Calculated properties

According to PBEsol, a neutral As-on-P antisite in B12AsP (R3m) (56-atom cell, from the pure elements) has a formation energy of 0.9 eV.
According to PBEsol, a neutral Se vacancy (next to 1 Hg and 3 Zn) in Hg2Zn3S2Se3 (Cm) (30-atom cell, from the pure elements) has a formation energy of 2.3 eV.